DFT results

Calculations on NiB2 (Pmmn, #59) with DFT-LDA yield a shear modulus of 75 GPa and a Young's modulus of 205 GPa.
Calculations on K3BiO (P21/m, #11) with r2SCAN+rVV10 yield a shear modulus of 8 GPa and a Young's modulus of 20 GPa.
With r2SCAN+rVV10, we obtain for Mg9Sb2AsN3 (P-3m1, #164) a shear modulus of 73 GPa and a Young's modulus of 172 GPa.
With r2SCAN meta-GGA, we obtain for LiTi5O8 (C2/m, #12) a shear modulus of 56 GPa and a Young's modulus of 143 GPa.
Calculations on CaLa2SnO6 (P21/c, #14) with r2SCAN+rVV10 yield a shear modulus of 65 GPa and a Young's modulus of 171 GPa.
Calculations on Li2Sr2Sn2Te5 (P-3m1) with r2SCAN+rVV10 yield a shear modulus of 23 GPa and a Young's modulus of 58 GPa.
With r2SCAN+U+rVV10, we obtain for AlVO3 (R-3) a shear modulus of 116 GPa and a Young's modulus of 300 GPa.
With r2SCAN+rVV10, we obtain for W3Zn5Al10 (P321, #150) a shear modulus of 49 GPa and a Young's modulus of 131 GPa.
Calculations on AuAl (P21/c) with r2SCAN meta-GGA yield a shear modulus of 25 GPa and a Young's modulus of 70 GPa.
With r2SCAN meta-GGA, we obtain for AlRhO3 (P63/mmc, #194) a shear modulus of 123 GPa and a Young's modulus of 317 GPa.
Calculations on ScHf6N9 (P-31m, #162) with r2SCAN meta-GGA yield a shear modulus of 101 GPa and a Young's modulus of 253 GPa.
With r2SCAN+rVV10, we obtain for CaAg2SiSe4 (I222, #23) a shear modulus of 12 GPa and a Young's modulus of 34 GPa.
With r2SCAN meta-GGA, we obtain for BaSc4SnSbTe4 (P2/m, #10) a shear modulus of 19 GPa and a Young's modulus of 50 GPa.
Calculations on CaSi2 (I41/amd, #141) with r2SCAN meta-GGA yield a shear modulus of 44 GPa and a Young's modulus of 108 GPa.
Calculations on Co4NiPt (C2, #5) with r2SCAN meta-GGA yield a shear modulus of 91 GPa and a Young's modulus of 242 GPa.
Calculations on HgCdIn6Ge6Sb2O28 (R-3m, #166) with r2SCAN meta-GGA yield a shear modulus of 91 GPa and a Young's modulus of 240 GPa.
With r2SCAN+U, we obtain for CuScTi10O22 (C2/m, #12) a shear modulus of 47 GPa and a Young's modulus of 129 GPa.
With r2SCAN+rVV10, we obtain for CdSn4Te5 (I4/m, #87) a shear modulus of 25 GPa and a Young's modulus of 64 GPa.
With r2SCAN meta-GGA, we obtain for pyrite-type NiP2 a shear modulus of 120 GPa and a Young's modulus of 287 GPa.
With r2SCAN meta-GGA, we obtain for Y12Co35GaB24 (Cmmm, #65) a shear modulus of 137 GPa and a Young's modulus of 335 GPa.
Calculations on RbBe2(BO3)F2 (R32, #155) with r2SCAN meta-GGA yield a shear modulus of 39 GPa and a Young's modulus of 96 GPa.
Calculations on Hf10SnO21 (P-1, #2) with r2SCAN meta-GGA yield a shear modulus of 83 GPa and a Young's modulus of 214 GPa.
With r2SCAN meta-GGA, we obtain for RuOsB2 (P-6m2, #187) a shear modulus of 215 GPa and a Young's modulus of 535 GPa.
Calculations on GaVO2 (R-3m) with r2SCAN meta-GGA yield a shear modulus of 75 GPa and a Young's modulus of 186 GPa.
Calculations on Ho2Ni2Pb (Cmmm, #65) with r2SCAN meta-GGA yield a shear modulus of 31 GPa and a Young's modulus of 82 GPa.
With r2SCAN meta-GGA, we obtain for MgMo3B8 (Fmmm, #69) a shear modulus of 193 GPa and a Young's modulus of 471 GPa.
With r2SCAN meta-GGA, we obtain for ScAl3N4 (I-42m, #121) a shear modulus of 90 GPa and a Young's modulus of 233 GPa.
With r2SCAN meta-GGA, we obtain for Ga27As26N (P1, #1) a shear modulus of 49 GPa and a Young's modulus of 120 GPa.
Calculations on Mn12CP23 (P1, #1) with r2SCAN meta-GGA yield a shear modulus of 112 GPa and a Young's modulus of 259 GPa.
Calculations on Pt11Ge6 (P-4m2, #115) with DFT (PBEsol) yield a shear modulus of 44 GPa and a Young's modulus of 122 GPa.
With r2SCAN+rVV10, we obtain for CdZnSn2N4 (I-4, #82) a shear modulus of 57 GPa and a Young's modulus of 151 GPa.
Calculations on Sr8Sn8HF31 (P1, #1) with r2SCAN+rVV10 yield a shear modulus of 9 GPa and a Young's modulus of 24 GPa.